* Li$_2$CuNbS$_4$ (P$\bar{4}$2m): r²SCAN net spin moment 0.0 Bohr magnetons per atom
* KCu6Se6 (Fmmm): r²SCAN D$_{calc}$ 4.71 g/cm3, cohesive energy per atom 3.36 eV/atom, DOS at E$_F$ 0.55 per eV per atom
* CsHfF$_5$ (C2/m): r²SCAN D$_{calc}$ 5.30 g/cm3, energy above the lowest-energy combination of other phases 76 meV per atom
* Cu2ZnTiS4 (I-4): r²SCAN+rVV10 theoretical minimum direct band gap 1.26 eV
* Rb$_3$GaO$_3$ (C2/m): HSE06 static dielectric constant ε$_0$ 10
* D022 HfGa$_3$: isotropic Eliashberg theory in r²SCAN T$_c$ (iso. Eliashberg, r2SCAN) 0.0 K
* LiFeO2 (Fd-3m): r²SCAN+U electron effective mass for density of states calculations 1.20 m₀, minimum interband spacing to the next-higher band over near-edge electron states 0.00 eV, minimum directional electron effective mass 1.25 m₀, heaviest principal electron mass 1.25 m₀, energy separation to the next conduction band at the CBM 0.00 eV, density of states effective mass of holes m$_{dh}$ 5.18 m₀
* Ta$_2$Os (I4/mmm): r²SCAN theoretical energy band gap 0.0 eV
* K$_2$InBr$_3$ (Immm): the Bethe-Salpeter equation (on r²SCAN's bands) BSE binding energy of the lowest singlet exciton 0.977 eV, energy of the first bright exciton relative to the lowest singlet exciton 0.000 meV, offset above S$_1$ of the lowest singlet exciton that is not optically dark 0.000 meV, total oscillator strength of the lowest bright exciton 3.46 per nm³, oscillator strength f of the lowest-energy bright exciton, maximized over light polarization 10.4 per nm³, singlet–triplet exchange splitting of the lowest exciton 550.8 meV
* SeO2 (P42/mbc): the Bethe-Salpeter equation (on r²SCAN's bands) BSE binding energy of the lowest singlet exciton 1.281 eV, energy of the first bright exciton relative to the lowest singlet exciton 24 meV, offset above S$_1$ of the lowest singlet exciton that is not optically dark 24 meV, total oscillator strength of the lowest bright exciton 3.47 per nm³, oscillator strength f of the lowest-energy bright exciton, maximized over light polarization 10.4 per nm³, singlet–triplet exchange splitting of the lowest exciton 577.8 meV
* MgS$_2$ (Pnnm): r²SCAN+rVV10 largest principal effective mass of holes 7.08 m₀, energy separation between the highest and second-highest valence bands at the VBM k-point 0.02 eV, minimum interband spacing to the next-higher band over near-edge electron states 0.00 eV, minimum splitting between the top two valence bands near the VBM 0.00 eV
* Pb$_2$(CO$_3$)F$_2$ (Cm): r²SCAN+rVV10 formation energy per atom -1.9 eV/atom